Calculated properties

Cd2SnPbSb4 (I-4, #82)
functional: hybrid DFT (HSE06)
enthalpy of mixing ΔH_mix from the I-42d end members CdSnSb2 and CdPbSb2: 0.197 meV/atom